{"compound": "CsAuICl", "space_group": "Cm, #8", "method": "GGA-PBEsol", "directional harmonic mean hole mass ⟨1/m_h*⟩⁻¹ [mₑ]": 1.527}
{"compound": "BaHg", "space_group": "Pm-3m, #221", "method": "GGA-PBEsol", "atomic volume [Å^3/atom]": 34}
{"compound": "VMn3Ge2C2", "space_group": "P3m1, #156", "method": "r²SCAN", "lowest zone-center optical phonon frequency (negative if imaginary) [cm-1]": 105.5}
{"compound": "Pb5SnTe6", "space_group": "C2/m, #12", "system": "(100) in-plane biaxial strain of +1.5%", "method": "HISS", "atomic volume [Å^3/atom]": 34}
{"compound": "Mg3Pt2Au", "space_group": "P4/mmm, #123", "method": "PET-OMAD-S (machine-learned potential)", "compression modulus [GPa]": 111}
{"compound": "CaIrSn", "space_group": "P4/nmm, #129", "system": "(001) in-plane biaxial strain of +1.5%", "method": "GGA-PBEsol", "atomic volume [Å^3/atom]": 23}
{"compound": "SrNiO3", "space_group": "P63mc, #186", "method": "PBEsol+U", "elastic constant C11 [GPa]": 178.1, "elastic constant C12 [GPa]": 54.93, "elastic constant C13 [GPa]": 21.19, "elastic constant C33 [GPa]": 201.2, "elastic constant C44 [GPa]": -0.47}
{"compound": "Ti3Al5", "space_group": "Fmm2, #42", "method": "MACE-MPA-0 (machine-learned potential)", "compression modulus [GPa]": 114}
{"compound": "Cd4Hg2STe5", "space_group": "P3m1, #156", "method": "HSE", "formation enthalpy [eV per atom]": -0.5}
{"compound": "Sr2NF", "space_group": "R-3m, #166", "method": "r²SCAN", "density [g/cm3]": 4.574, "⟨d_NN⟩ [Å]": 2.621, "a-axis length [Å]": 3.776, "lattice parameter c [Å]": 18.36, "⟨d⟩ from the Sr site to its 6 NNs [Å]": 2.667}
{"compound": "Ag2HgGeS3Te", "space_group": "Cm, #8", "method": "HSE", "formation enthalpy [eV per atom]": -0.3}
{"compound": "Ag2MgGeSeTe3", "space_group": "Cm, #8", "method": "HSE", "calculated minimum direct band gap [eV]": 0.808, "directional harmonic mean hole mass ⟨1/m_h*⟩⁻¹ [mₑ]": 0.268}